DFT results

V2As24O41 (P222) by r²SCAN, of the electrons alone, at long wavelengths => birefringence 0.058, real part of the refractive index 2.320
Zn3PBr2Cl (Pm) by HSEsol, of the electrons alone, at long wavelengths => birefringence 0.086, real part of the refractive index 2.056
Li3ErI6 (lithium erbium iodide) (C2) by r²SCAN, of the electrons alone, at long wavelengths => birefringence 0.051, real part of the refractive index 1.995
Mg2(BO3)F (Pnma) by r²SCAN, of the electrons alone, at long wavelengths => birefringence 0.057, real part of the refractive index 1.592
Ag2Ga2Te3S (C2) by HSEsol, of the electrons alone, at long wavelengths => birefringence 0.044, real part of the refractive index 2.873
NaV2O4 (Pmmn) by HSE06, on the structure from r²SCAN+U, of the electrons alone, at long wavelengths => birefringence 0.982, real part of the refractive index 2.203
hexagonal lithium peroxide (P63/mmc) by PBE0, of the electrons alone, at long wavelengths => birefringence 0.233, real part of the refractive index 1.632
chalcopyrite AgInS2 (I-42d) by HSEsol, of the electrons alone, at long wavelengths => birefringence 0.010, real part of the refractive index 2.460 [experimental value: refractive index 2.5 (chalcopyrite)]
Tb3In5S12 (terbium indium sulfide) (P21/m) by HSE06, of the electrons alone, at long wavelengths => birefringence 0.103, real part of the refractive index 2.589
MgTeO4 (P21/c) by HSE06, of the electrons alone, at long wavelengths => birefringence 0.091, real part of the refractive index 1.865
orthorhombic chromium vanadate (Cmcm) by HSE06, on the structure from r²SCAN+U, of the electrons alone, at long wavelengths => birefringence 0.071, real part of the refractive index 2.148
Sr4As2O (I4/mmm) by r²SCANh, of the electrons alone, at long wavelengths => birefringence 0.077, real part of the refractive index 2.528
Bi3InO6 (Cmc21) by r²SCANh, of the electrons alone, at long wavelengths => birefringence 0.017, real part of the refractive index 2.317
CaCd3O4 (Cmmm) by r²SCANh, of the electrons alone, at long wavelengths => birefringence 0.012, real part of the refractive index 2.157
CaGeO3 (calcium metagermanate) (P-1) by r²SCAN, of the electrons alone, at long wavelengths => birefringence 0.037, real part of the refractive index 1.762
Mg3HgTe4 (magnesium mercury telluride) (P-43m) by r²SCAN0, of the electrons alone, at long wavelengths => birefringence 0.000, real part of the refractive index 2.391
BiScO4 (bismuth scandium oxide) (P2/c) by HSE06, of the electrons alone, at long wavelengths => birefringence 0.131, real part of the refractive index 2.168
K2ZnSi2O6 (C2221) by r²SCAN, of the electrons alone, at long wavelengths => birefringence 0.017, real part of the refractive index 1.599
Tb2Ti2O5S2 (I4/mmm) by HSE06, of the electrons alone, at long wavelengths => birefringence 0.020, real part of the refractive index 2.369
cubic strontium titanate by HSE06, of the electrons alone, at long wavelengths => birefringence 0.000, real part of the refractive index 2.252 [experimental value: refractive index 2.49 (average index); SrTiO3 (phase not stated): size of the birefringence 0.0024 (single crystal, fully 18O-substituted, approximate low-temperature maximum, under 1.40 kV/cm along [110], rotating analyzer)]
chalcopyrite CuGaS2 (I-42d) by B3LYP, of the electrons alone, at long wavelengths => birefringence 0.002, real part of the refractive index 2.538 [experimental value: size of the birefringence 0.0057 (ne < no), refractive index 2.67 (chalcopyrite)]
Y3GaO6 (yttrium gallium oxide) (Cmc21) by r²SCAN, of the electrons alone, at long wavelengths => birefringence 0.039, real part of the refractive index 1.962
Sr4CaO5 (strontium calcium oxide) (C2/m) by r²SCAN0, of the electrons alone, at long wavelengths => birefringence 0.001, real part of the refractive index 1.798
huntite-type YAB by r²SCANh, of the electrons alone, at long wavelengths => birefringence 0.070, real part of the refractive index 1.735 [experimental value: size of the birefringence 0.068 (single crystal, at 1064 nm), refractive index 1.6869 (at 1064 nm, along c)]
Ti3SnO8 (titanium tin oxide) (P2) by r²SCANh, of the electrons alone, at long wavelengths => birefringence 0.150, real part of the refractive index 2.338
B1 barium oxide by r²SCAN0, of the electrons alone, at long wavelengths => birefringence 0.000, real part of the refractive index 1.876 [experimental value: refractive index 1.98 (rock-salt, at 589 nm)]
orthorhombic calcium titanate by r²SCANh, of the electrons alone, at long wavelengths => birefringence 0.010, real part of the refractive index 2.286 [experimental value: size of the birefringence 0.017 (perovskite, at 589 nm), refractive index 2.3 (perovskite)]
Zn2HfO4 (zinc hafnium oxide) (C2/m) by r²SCAN0, of the electrons alone, at long wavelengths => birefringence 0.075, real part of the refractive index 1.861
Ba3Lu4O9 (R3) by r²SCAN, of the electrons alone, at long wavelengths => birefringence 0.034, real part of the refractive index 1.999
Mg2CdO3 (P-3m1) by r²SCAN0, of the electrons alone, at long wavelengths => birefringence 0.011, real part of the refractive index 1.852
LuWO4 (P-1) by r²SCAN+U, of the electrons alone, at long wavelengths => birefringence 0.502, real part of the refractive index 2.371
orthorhombic indium molybdate by HSE06, of the electrons alone, at long wavelengths => birefringence 0.021, real part of the refractive index 1.675